Simulation summary

| formula | case | theory | remark | result |
|---|---|---|---|---|
| non-crystalline In2O3 | O atom (neighbours In at 2.15 Å (which has 5 O), In at 2.16 Å (6 O), In at 2.18 Å (6 O), In at 2.42 Å (5 O); 2.75 Å from the defect) at an O vacancy (charge 0; the missing O was bonded to 4 In; nearest metals In at 1.8 Å, In at 1.9 Å, In at 2.2 Å, In at 2.9 Å and In at 3.5 Å), smeared by 1 eV, energy axis anchored to the peak position measured for ZnO | LAK with a full core hole on r²SCAN geometries | not checked against measurements; a learned potential made the glass; it may ionize in a larger cell | σ_peak (O K-edge absorption, 1st of 4 peaks) 0.96 Mb; peak absorption cross section at the oxygen K edge (2nd peak out of 4) 0.55 Mb; O K-edge XANES intensity at the top of peak 3 of 4 (as a cross section) 0.82 Mb; O K-edge NEXAFS peak height (absolute cross section, 4th of 4 peaks) 0.34 Mb |
| amorphous mixed oxide of indium, gallium and zinc in the atomic proportions 1:1:4 | O atom (of a hydroxyl; neighbours Ga at 1.87 Å (which has 4 O), Ga at 1.94 Å (5 O); H at 0.990 Å; 0.99 Å from the defect) at interstitial H (charge +1; as a hydroxyl; nearest metals Zn at 2.3 Å, Ga at 2.4 Å, Zn at 2.5 Å, Ga at 2.6 Å and Zn at 3.1 Å), smeared by 1 eV, energy axis anchored to the peak position measured for ZnO | LAK with a full core hole on r²SCAN geometries | not checked against measurements; a learned potential made the glass; includes a lasting rearrangement of the glass | σ_peak (O K-edge absorption, 1st of 2 peaks) 1.04 Mb; peak absorption cross section at the oxygen K edge (2nd peak out of 2) 1.25 Mb |
| amorphous mixed oxide of indium, gallium and zinc in the atomic proportions 1:1:2 | O atom (neighbours Ga at 1.84 Å (which has 4 O), Ga at 1.85 Å (4 O), Zn at 2.01 Å (4 O)), melt-quench model no. 7, without defects, 1 eV smearing, energy calibration from the experimental ZnO peak position | r²SCAN with half a core hole | not checked against measurements; a learned potential made the glass | σ_peak (O K-edge absorption, 1st of 4 peaks) 1.05 Mb; peak absorption cross section at the oxygen K edge (2nd peak out of 4) 1.32 Mb; O K-edge XANES intensity at the top of peak 3 of 4 (as a cross section) 0.50 Mb; O K-edge NEXAFS peak height (absolute cross section, 4th of 4 peaks) 0.52 Mb |
| amorphous In-Zn oxide (In:Zn = 2:1) | O atom (neighbours Zn at 2.03 Å (which has 4 O), Zn at 2.08 Å (4 O), In at 2.09 Å (5 O), In at 2.17 Å (5 O); 3.36 Å from the defect) at an O vacancy (charge +2; the missing O was bonded to 3 In; nearest metals In at 2.0 Å, In at 2.3 Å, Zn at 3.3 Å, In at 3.3 Å and In at 3.6 Å), 1 eV broadening, energy scale calibrated to ZnO's measured peak | r²SCAN with a full core hole | not checked against measurements; a learned potential made the glass; the structure isn't a minimum in HSE06; includes a lasting rearrangement of the glass | σ_peak (O K-edge absorption, 1st of 5 peaks) 0.94 Mb; peak absorption cross section at the oxygen K edge (2nd peak out of 5) 0.76 Mb; O K-edge XANES intensity at the top of peak 3 of 5 (as a cross section) 0.72 Mb; O K-edge NEXAFS peak height (absolute cross section, 4th of 5 peaks) 0.39 Mb; O K-edge NEXAFS peak height (absolute cross section, 5th of 5 peaks) 0.40 Mb |
| amorphous mixed oxide of indium, gallium and zinc in the atomic proportions 2:3:1 | O atom (neighbours Ga at 1.83 Å (which has 4 O), Zn at 1.93 Å (4 O), Zn at 2.02 Å (4 O), Zn at 2.19 Å (5 O)), melt-quench model no. 2, without defects, 1 eV smearing, energy calibration from the experimental ZnO peak position | r²SCAN with a full core hole | not checked against measurements; a learned potential made the glass | σ_peak (O K-edge absorption, 1st of 2 peaks) 1.48 Mb; peak absorption cross section at the oxygen K edge (2nd peak out of 2) 0.38 Mb |
| underdense amorphous InGaZnO4 of density 4.75 g/cm³ | O atom (neighbours Ga at 1.92 Å (which has 4 O), Ga at 1.94 Å (5 O), Ga at 1.97 Å (4 O), In at 2.51 Å (5 O)), melt-quench model no. 1, without defects, 1 eV smearing, energy calibration from the experimental ZnO peak position | r²SCAN with a full core hole | not checked against measurements; a learned potential made the glass | σ_abs at the only O K-edge peak 1.39 Mb |
| amorphous In-Ga oxide (In:Ga = 2:1) | O atom (neighbours Ga at 1.91 Å (which has 4 O), Ga at 1.92 Å (4 O), In at 2.24 Å (6 O), In at 2.26 Å (6 O)), defect-free, quenched sample 1, 1 eV broadening, energy scale calibrated to ZnO's measured peak | r²SCAN with a full core hole | not checked against measurements; a learned potential made the glass | σ_peak (O K-edge absorption, 1st of 3 peaks) 1.37 Mb; peak absorption cross section at the oxygen K edge (2nd peak out of 3) 0.93 Mb; O K-edge XANES intensity at the top of peak 3 of 3 (as a cross section) 0.42 Mb |
| a-In-Zn-O (cation ratio In:Zn = 1:1) | O atom (neighbours Zn at 1.99 Å (which has 4 O), In at 2.13 Å (5 O), In at 2.14 Å (5 O), In at 2.15 Å (5 O); 2.81 Å from the defect) at an O vacancy (charge +2; the missing O was bonded to 3 In and 1 Zn; nearest metals In at 2.0 Å, Zn at 2.2 Å, In at 2.4 Å, In at 2.5 Å and In at 3.5 Å), smeared by 1 eV, energy axis anchored to the peak position measured for ZnO | LAK with a full core hole on r²SCAN geometries | not checked against measurements; a learned potential made the glass | σ_peak (O K-edge absorption, 1st of 2 peaks) 0.99 Mb; peak absorption cross section at the oxygen K edge (2nd peak out of 2) 1.01 Mb |
| a-Ga-Zn-O (cation ratio Ga:Zn = 5:1) | O atom (neighbours Ga at 1.82 Å (which has 4 O), Ga at 1.86 Å (4 O), Zn at 2.03 Å (4 O)), melt-quench model no. 8, without defects, 1 eV smearing, energy calibration from the experimental ZnO peak position | r²SCAN with a full core hole | not checked against measurements; a learned potential made the glass | σ_peak (O K-edge absorption, 1st of 4 peaks) 1.05 Mb; peak absorption cross section at the oxygen K edge (2nd peak out of 4) 1.09 Mb; O K-edge XANES intensity at the top of peak 3 of 4 (as a cross section) 0.77 Mb; O K-edge NEXAFS peak height (absolute cross section, 4th of 4 peaks) 0.39 Mb |
| a-In-Ga-O (cation ratio In:Ga = 1:1) | O atom (of a hydroxyl; neighbours Ga at 1.88 Å (which has 4 O), In at 2.12 Å (6 O); H at 0.994 Å; 0.99 Å from the defect) at interstitial H (charge +1; as a hydroxyl; nearest metals Ga at 2.5 Å, In at 2.7 Å, In at 2.7 Å, Ga at 2.8 Å and In at 3.1 Å), smeared by 1 eV, energy axis anchored to the peak position measured for ZnO | LAK with a full core hole on r²SCAN geometries | not checked against measurements; a learned potential made the glass | σ_peak (O K-edge absorption, 1st of 2 peaks) 0.93 Mb; peak absorption cross section at the oxygen K edge (2nd peak out of 2) 1.42 Mb |
| a-In-Zn-O (cation ratio In:Zn = 1:3) | O atom (neighbours Zn at 1.90 Å (which has 3 O), Zn at 2.01 Å (4 O), Zn at 2.02 Å (4 O), Zn at 2.04 Å (4 O); 2.41 Å from the defect) at an O vacancy (charge +2; the missing O was bonded to 4 Zn; nearest metals Zn at 1.9 Å, Zn at 2.1 Å, Zn at 2.4 Å, Zn at 2.9 Å and Zn at 2.9 Å), smeared by 1 eV, energy axis anchored to the peak position measured for ZnO | r²SCAN with half a core hole | not checked against measurements; a learned potential made the glass | σ_peak (O K-edge absorption, 1st of 4 peaks) 1.13 Mb; peak absorption cross section at the oxygen K edge (2nd peak out of 4) 0.65 Mb; O K-edge XANES intensity at the top of peak 3 of 4 (as a cross section) 0.61 Mb; O K-edge NEXAFS peak height (absolute cross section, 4th of 4 peaks) 0.49 Mb |
| amorphous mixed oxide of indium, gallium and zinc in the atomic proportions 3:1:1 | O atom (neighbours Ga at 1.88 Å (which has 4 O), Ga at 2.09 Å (5 O), In at 2.15 Å (5 O)), melt-quench model no. 6, without defects, 1 eV smearing, energy calibration from the experimental ZnO peak position | r²SCAN with half a core hole | not checked against measurements; a learned potential made the glass | σ_peak (O K-edge absorption, 1st of 3 peaks) 1.13 Mb; peak absorption cross section at the oxygen K edge (2nd peak out of 3) 1.08 Mb; O K-edge XANES intensity at the top of peak 3 of 3 (as a cross section) 0.47 Mb |
| amorphous mixed oxide of indium, gallium and zinc in the atomic proportions 1:3:2 | O atom (neighbours Ga at 1.84 Å (which has 4 O), Zn at 1.90 Å (3 O), Zn at 2.13 Å (4 O), In at 2.37 Å (6 O); 3.01 Å from the defect) at an O vacancy (charge +2; the missing O was bonded to 1 In, 1 Ga and 1 Zn; nearest metals Zn at 2.4 Å, In at 2.9 Å, Ga at 3.2 Å, Ga at 3.3 Å and Ga at 3.4 Å), smeared by 1 eV, energy axis anchored to the peak position measured for ZnO | r²SCAN with a full core hole | not checked against measurements; a learned potential made the glass | σ_abs at the only O K-edge peak 1.22 Mb |
| a-Ga-Zn-O (cation ratio Ga:Zn = 1:1) | O atom (neighbours Ga at 1.83 Å (which has 4 O), Ga at 1.88 Å (4 O), Zn at 1.97 Å (5 O)), melt-quench model no. 7, without defects, 1 eV smearing, energy calibration from the experimental ZnO peak position | LAK with a full core hole on r²SCAN geometries | not checked against measurements; a learned potential made the glass | σ_peak (O K-edge absorption, 1st of 3 peaks) 1.30 Mb; peak absorption cross section at the oxygen K edge (2nd peak out of 3) 0.90 Mb; O K-edge XANES intensity at the top of peak 3 of 3 (as a cross section) 0.46 Mb |
| amorphous mixed oxide of indium, gallium and zinc in the atomic proportions 4:2:3 | O atom (neighbours In at 2.11 Å (which has 5 O), In at 2.11 Å (5 O), In at 2.12 Å (5 O); 2.59 Å from the defect) at an O vacancy (charge +2; the missing O was bonded to 4 In; nearest metals In at 2.3 Å, In at 2.5 Å, In at 2.6 Å, Zn at 3.2 Å and In at 3.4 Å), smeared by 1 eV, energy axis anchored to the peak position measured for ZnO | LAK with a full core hole on r²SCAN geometries | not checked against measurements; a learned potential made the glass | σ_peak (O K-edge absorption, 1st of 3 peaks) 1.10 Mb; peak absorption cross section at the oxygen K edge (2nd peak out of 3) 0.79 Mb; O K-edge XANES intensity at the top of peak 3 of 3 (as a cross section) 0.66 Mb |
| a-In-Ga-O (cation ratio In:Ga = 1:2) | O atom (neighbours Ga at 1.84 Å (which has 5 O), Ga at 1.88 Å (5 O), In at 2.04 Å (5 O)), melt-quench model no. 1, without defects, 1 eV smearing, energy calibration from the experimental ZnO peak position | r²SCAN with half a core hole | not checked against measurements; a learned potential made the glass | σ_peak (O K-edge absorption, 1st of 3 peaks) 0.56 Mb; peak absorption cross section at the oxygen K edge (2nd peak out of 3) 1.43 Mb; O K-edge XANES intensity at the top of peak 3 of 3 (as a cross section) 0.43 Mb |
| amorphous mixed oxide of indium, gallium and zinc in the atomic proportions 3:2:1 | O atom (neighbours Ga at 2.09 Å (which has 5 O), In at 2.12 Å (5 O), In at 2.13 Å (6 O), In at 2.24 Å (6 O)), melt-quench model no. 4, without defects, 1 eV smearing, energy calibration from the experimental ZnO peak position | LAK with a full core hole on r²SCAN geometries | not checked against measurements; a learned potential made the glass | σ_peak (O K-edge absorption, 1st of 2 peaks) 1.12 Mb; peak absorption cross section at the oxygen K edge (2nd peak out of 2) 0.95 Mb |
| amorphous mixed oxide of indium, gallium and zinc in the atomic proportions 10:1:1 | O atom (neighbours In at 2.04 Å (which has 5 O), In at 2.07 Å (5 O), In at 2.10 Å (5 O)), melt-quench model no. 4, without defects, 1 eV smearing, energy calibration from the experimental ZnO peak position | r²SCAN with half a core hole | not checked against measurements; a learned potential made the glass | σ_peak (O K-edge absorption, 1st of 4 peaks) 0.88 Mb; peak absorption cross section at the oxygen K edge (2nd peak out of 4) 0.99 Mb; O K-edge XANES intensity at the top of peak 3 of 4 (as a cross section) 0.42 Mb; O K-edge NEXAFS peak height (absolute cross section, 4th of 4 peaks) 0.42 Mb |
| a-In-Zn-O (cation ratio In:Zn = 1:2) | O atom (neighbours Zn at 1.93 Å (which has 4 O), Zn at 2.05 Å (4 O), Zn at 2.05 Å (4 O), Zn at 2.10 Å (5 O)), quenched structure 3 without defects, reorganized into a lower-energy form, spectrum broadened by 1 eV, energy scale aligned using the measured ZnO peak | LAK with a full core hole on r²SCAN geometries | not checked against measurements; a learned potential made the glass | σ_peak (O K-edge absorption, 1st of 3 peaks) 0.92 Mb; peak absorption cross section at the oxygen K edge (2nd peak out of 3) 0.47 Mb; O K-edge XANES intensity at the top of peak 3 of 3 (as a cross section) 0.55 Mb |
| amorphous mixed oxide of indium, gallium and zinc in the atomic proportions 2:2:1 | O atom (neighbours Ga at 1.84 Å (which has 4 O), Zn at 1.92 Å (4 O), In at 2.20 Å (6 O)), melt-quench model no. 7, without defects, 1 eV smearing, energy calibration from the experimental ZnO peak position | LAK with a full core hole on r²SCAN geometries | not checked against measurements; a learned potential made the glass | σ_peak (O K-edge absorption, 1st of 4 peaks) 1.00 Mb; peak absorption cross section at the oxygen K edge (2nd peak out of 4) 0.80 Mb; O K-edge XANES intensity at the top of peak 3 of 4 (as a cross section) 0.64 Mb; O K-edge NEXAFS peak height (absolute cross section, 4th of 4 peaks) 0.52 Mb |
| amorphous mixed oxide of indium, gallium and zinc in the atomic proportions 1:2:1 | O atom (of a hydroxyl; neighbours Ga at 1.89 Å (which has 4 O), In at 2.23 Å (6 O); H at 0.975 Å; 0.98 Å from the defect) at interstitial H (charge +1; as a hydroxyl; nearest metals Ga at 2.5 Å, In at 2.7 Å, In at 3.0 Å, Zn at 3.0 Å and Ga at 3.1 Å), smeared by 1 eV, energy axis anchored to the peak position measured for ZnO | r²SCAN with half a core hole | not checked against measurements; a learned potential made the glass | σ_peak (O K-edge absorption, 1st of 2 peaks) 1.60 Mb; peak absorption cross section at the oxygen K edge (2nd peak out of 2) 0.57 Mb |
| a-In-Ga-O (cation ratio In:Ga = 3:1) | mean spectrum of 8 random O atoms, melt-quench model no. 6, without defects, 1 eV smearing, energy calibration from the experimental ZnO peak position | r²SCAN with a full core hole | not checked against measurements; a learned potential made the glass | σ_peak (O K-edge absorption, 1st of 2 peaks) 0.92 Mb; peak absorption cross section at the oxygen K edge (2nd peak out of 2) 0.73 Mb |
| amorphous mixed oxide of indium, gallium and zinc in the atomic proportions 1:4:1 | O atom (neighbours Ga at 1.87 Å (which has 4 O), Zn at 1.89 Å (4 O), Ga at 1.90 Å (5 O)), melt-quench model no. 5, without defects, 1 eV smearing, energy calibration from the experimental ZnO peak position | LAK with a full core hole on r²SCAN geometries | not checked against measurements; a learned potential made the glass | σ_abs at the only O K-edge peak 1.35 Mb |
| a-In-Zn-O (cation ratio In:Zn = 5:1) | O atom (neighbours Zn at 2.05 Å (which has 5 O), In at 2.12 Å (6 O), In at 2.20 Å (6 O), In at 2.28 Å (6 O)), melt-quench model no. 1, without defects, 1 eV smearing, energy calibration from the experimental ZnO peak position | r²SCAN with half a core hole | not checked against measurements; a learned potential made the glass | σ_peak (O K-edge absorption, 1st of 3 peaks) 0.91 Mb; peak absorption cross section at the oxygen K edge (2nd peak out of 3) 0.97 Mb; O K-edge XANES intensity at the top of peak 3 of 3 (as a cross section) 1.01 Mb |
| amorphous mixed oxide of indium, gallium and zinc in the atomic proportions 2:1:3 | O atom (neighbours In at 2.08 Å (which has 5 O), In at 2.09 Å (4 O), In at 2.18 Å (6 O); 2.61 Å from the defect) at an O vacancy (charge 0; the missing O was bonded to 3 In and 1 Zn; nearest metals In at 1.7 Å, Zn at 1.9 Å, In at 2.5 Å, In at 2.6 Å and In at 3.2 Å), smeared by 1 eV, energy axis anchored to the peak position measured for ZnO | r²SCAN with a full core hole | not checked against measurements; a learned potential made the glass; includes a lasting rearrangement of the glass | σ_peak (O K-edge absorption, 1st of 3 peaks) 0.80 Mb; peak absorption cross section at the oxygen K edge (2nd peak out of 3) 0.63 Mb; O K-edge XANES intensity at the top of peak 3 of 3 (as a cross section) 0.62 Mb |
| amorphous In-Ga-Zn oxide (In:Ga:Zn = 1:3:6) | O atom (neighbours Ga at 1.92 Å (which has 4 O), Ga at 2.00 Å (4 O), Zn at 2.06 Å (4 O), Zn at 2.26 Å (4 O); 2.39 Å from the defect) at an O vacancy (charge +2; the missing O was bonded to 1 Ga and 3 Zn; nearest metals Ga at 2.0 Å, Zn at 2.1 Å, Zn at 2.7 Å, Zn at 2.8 Å and Ga at 3.4 Å), 1 eV broadening, energy scale calibrated to ZnO's measured peak | r²SCAN with a full core hole | not checked against measurements; a learned potential made the glass | σ_peak (O K-edge absorption, 1st of 2 peaks) 1.39 Mb; peak absorption cross section at the oxygen K edge (2nd peak out of 2) 0.38 Mb |
| a-Ga-Zn-O (cation ratio Ga:Zn = 1:5) | O atom (of a hydroxyl; neighbours Zn at 2.02 Å (which has 4 O), Zn at 2.11 Å (5 O), Zn at 2.12 Å (4 O); H at 0.968 Å; 0.97 Å from the defect) at interstitial H (charge +1; as a hydroxyl; nearest metals Zn at 2.3 Å, Zn at 2.4 Å, Zn at 2.5 Å, Zn at 2.7 Å and Zn at 2.7 Å), smeared by 1 eV, energy axis anchored to the peak position measured for ZnO | r²SCAN with a full core hole | not checked against measurements; a learned potential made the glass; includes a lasting rearrangement of the glass | σ_peak (O K-edge absorption, 1st of 2 peaks) 1.44 Mb; peak absorption cross section at the oxygen K edge (2nd peak out of 2) 0.69 Mb |
| amorphous Ga-Zn oxide (Ga:Zn = 1:2) | O atom (neighbours Ga at 1.88 Å (which has 4 O), Ga at 1.88 Å (4 O), Zn at 1.95 Å (4 O)), defect-free, quenched sample 5, 1 eV broadening, energy scale calibrated to ZnO's measured peak | r²SCAN with half a core hole | not checked against measurements; a learned potential made the glass | σ_peak (O K-edge absorption, 1st of 3 peaks) 1.45 Mb; peak absorption cross section at the oxygen K edge (2nd peak out of 3) 0.88 Mb; O K-edge XANES intensity at the top of peak 3 of 3 (as a cross section) 0.65 Mb |
| a-In-Zn-O (cation ratio In:Zn = 1:5) | O atom (of a hydroxyl; neighbours Zn at 2.01 Å (which has 4 O), Zn at 2.08 Å (5 O), In at 2.25 Å (5 O); H at 0.991 Å; 0.99 Å from the defect) at interstitial H (charge +1; as a hydroxyl; nearest metals Zn at 2.4 Å, In at 2.8 Å, Zn at 2.8 Å, Zn at 2.8 Å and In at 2.9 Å), smeared by 1 eV, energy axis anchored to the peak position measured for ZnO | LAK with a full core hole on r²SCAN geometries | not checked against measurements; a learned potential made the glass; includes a lasting rearrangement of the glass | σ_peak (O K-edge absorption, 1st of 3 peaks) 1.00 Mb; peak absorption cross section at the oxygen K edge (2nd peak out of 3) 1.23 Mb; O K-edge XANES intensity at the top of peak 3 of 3 (as a cross section) 0.39 Mb |
| amorphous mixed oxide of indium, gallium and zinc in the atomic proportions 4:1:1 | O atom (neighbours Ga at 1.82 Å (which has 4 O), In at 2.08 Å (5 O), In at 2.11 Å (4 O); 2.57 Å from the defect) at an O vacancy (charge 0; the missing O was bonded to 2 In and 1 Ga; nearest metals In at 1.3 Å, In at 1.9 Å, Ga at 2.6 Å, Zn at 3.1 Å and In at 3.9 Å), smeared by 1 eV, energy axis anchored to the peak position measured for ZnO | LAK with a full core hole on r²SCAN geometries | not checked against measurements; a learned potential made the glass | σ_peak (O K-edge absorption, 1st of 4 peaks) 0.70 Mb; peak absorption cross section at the oxygen K edge (2nd peak out of 4) 0.84 Mb; O K-edge XANES intensity at the top of peak 3 of 4 (as a cross section) 0.92 Mb; O K-edge NEXAFS peak height (absolute cross section, 4th of 4 peaks) 0.84 Mb |